Task: estimate the TM result for Zr_Bi in NiPtBi2O8 (P2/m) (substituted fraction x = 1/4) (remark: doubtful: it includes the strain energy of another functional's geometry).
Answer: substitution energy -6.66 eV

Q: What does DFT-LDA give for As_Se (next to 1 Ti and 2 Zr) in ZrTiSe4 (P2/m) (substituted fraction x = 1/16) (remark: doubtful: it includes the strain energy of another functional's geometry)?
A: The substitution energy is 1.56 eV.

Task: estimate the DFT (PBEsol) result for Cd substituting for Mn (site 3 of 4) in Mn (I-43m) (1 in 29) (remark: doubtful: the cells may be in different spin or electronic states, so their differences needn't come from the stated change).
Answer: substitution energy 3.32 eV

Q: What does MACE-MPA-0 (machine-learned potential) give for Au substituting for Ru in Sc2RuAgC (P4/mmm) (1 in 6)?
A: The substitution energy is 0.57 eV.